Crystal  Symmetry  Case  Theory  Remark  Cell volume per atom [Å³ per atom]
InAl3SbAs3  P3m1, no. 156  (0001) in-plane biaxial strain of +1%  PET-MAD-S 1.6 (machine-learned potential)  -  26.2
Ti3TaCo4Al4  Pmm2, no. 25  -  EAM (force field)  doubtful: it relaxed to a cell whose proportions differ from the given one's by over 8%  15.0
PtAgCuAl  Pmmm, no. 47  -  PET-MAD-S 1.6 (machine-learned potential)  -  14.4
SbNS2F6  C2/m  at 1 GPa  LDA  -  13.9
FeAl6Ge2  P-62m, no. 189  -  AM05  -  15.7
Mn5Si2Al  I4/mmm, no. 139  -  HSE06  doubtful: it relaxed to a cell whose proportions differ from the given one's by over 8%  15.3
Fe3As  P63/mmc  -  HSE06  -  13.1
Nb2Cr4Mo3  P-3m1, no. 164  -  PBEsol  -  14.0